We ran scalar-relativistic r2SCAN on a pair of neutral B and Hf atoms in vacuum (lowest state found, φ defined by V(r) = (Z_1Z_2e²/4πε_0r)φ(r)) (remark: not checked against measurements) and found that its screening function Φ(R = 0.15 Å) is 0.307, its screening function Φ(R = 0.2 Å) is 0.226, its screening function Φ(R = 0.25 Å) is 0.171, its screening function Φ(R = 0.3 Å) is 0.133, its screening function Φ(R = 0.35 Å) is 0.105 and its screening function Φ(R = 0.4 Å) is 0.0837.
We ran DD-PBE0 on HSE06 geometries on a Cu-for-Ti substitution (CuTi) in anatase TiO₂ [I4₁/amd, No. 141] (charge 0, spin 3/2, about C2v symmetry, nucleus: O with 3 Ti at 1.92 to 2.00 Å, 3.83 Å from the atom with the most spin, mean of 4 alike) (remark: a lower, rearranged state exists) and found that its ¹⁷O isotropic hyperfine coupling constant is -2.54 MHz, its anisotropic ¹⁷O hyperfine coupling constant b (A∥ = a + 2b) is -2.45 MHz, its ¹⁷O quadrupolar coupling constant C_Q is -1.16 MHz and its local spin population from Voronoi analysis is 0.042 electrons.